DFT results

| Crystal | Case | Method | Remark | Optical permittivity perpendicular to c | Optical permittivity along c |
|---|---|---|---|---|---|
| GaN (wurtzite), Sr content 8.33% and Zr content 8.33% of cation sites | zero stress, one Ga40Sr4Zr4N48 special quasirandom structure (SQS) | GGA-PBEsol | the same calculation in r2SCAN+rVV10 missed its lab check | 6.42 | 6.64 |
| wurtzite ZnO with Ga on 12.5% of the cation sites and compensating vacancies on 6.25% of the cation sites | stress-free, one quasi-random Zn39Ga6O48 cell | GGA-PBEsol | the same calculation in r2SCAN+rVV10 missed its lab check | 4.79 | 4.86 |
| Ca-substituted wurtzite GaN, 18.8% on cation sites, with 6.25% of N sites vacant to compensate | zero stress, one Ga39Ca9N45 special quasirandom structure (SQS) | LDA | the same calculation in r2SCAN+rVV10 missed its lab check; the gap is narrow, which makes responses unsure | 6.70 | 6.81 |
| ZnO:S (wurtzite, 8.33% of anion sites substituted) | relaxed lattice, Zn48O44S4 simulation cell | r2SCAN+rVV10 | this method missed its lab check | 4.50 | 4.65 |
| w-ZnO with 12.5% Y and 6.25% compensating vacancies on the cation sublattice | zero stress, one Zn39Y6O48 special quasirandom structure (SQS) | r2SCAN+rVV10 | this method missed its lab check | 4.15 | 4.24 |
| wurtzite Al0.67Sc0.33N with Ca on 8.33% of the cation sites and Ti on 8.33% of the cation sites | stress-free, one quasi-random Al24Sc16Ti4Ca4N48 cell | r2SCAN+rVV10 | this method missed its lab check | 5.43 | 5.72 |
| GaN:P (wurtzite, 8.33% of anion sites substituted) | relaxed lattice, Ga48P4N44 simulation cell | LDA | the same calculation in r2SCAN+rVV10 missed its lab check | 6.19 | 6.52 |
| w-ZnO with 2.08% Sn and 2.08% compensating vacancies on the cation sublattice | zero stress, one Zn46SnO48 special quasirandom structure (SQS) | HSE | the same calculation in r2SCAN+rVV10 missed its lab check | 3.71 | 3.77 |